Calculated properties

1. molybdenum ditelluride, neutral point defect v(Te) (site 2 of 2) in a sheet, Te-rich case, periodic cell with 36 atoms: r²SCAN E_form 1.86 eV
2. orpiment (arsenic trisulfide), atomically thin sheet, 1 ML: r2SCAN+D3(BJ) electron affinity 3.57 eV
3. IrCoNiSi6 (space group #44), neutral point defect Co(Ir), supercell size: 36 atoms: revPBE near-Fermi-level density of states (DOS, window half-width ≈ 0.4 eV) 0.260 states/eV per atom
4. Bi2Te3 (space group R-3m), sheet, 1 layer: LDA electron affinity 4.61 eV [experimental value: Bi2Te3 (R-3m): electron affinity 5.2 eV]